Simulation summary

- TaTi3Pt2Al6 (P3m1): r2SCAN crystallographic density D_x 7.805 g/cm^3, average nearest-neighbor distance ⟨d_NN⟩ 2.650 angstrom, lattice constant a 5.163 angstrom, lattice constant c 8.077 angstrom, Ta–neighbour distance averaged over the 16 closest atoms 3.008 angstrom, Ti–neighbour distance averaged over the 16 closest atoms 3.018 angstrom
- Cr3MoB4 (Cm): r2SCAN crystallographic density D_x 6.953 g/cm^3, average nearest-neighbor distance ⟨d_NN⟩ 1.984 angstrom, lattice constant a 5.957 angstrom, unit cell dimension b 5.908 angstrom, lattice constant c 4.275 angstrom, interaxial angle β in the conventional cell 110.4 °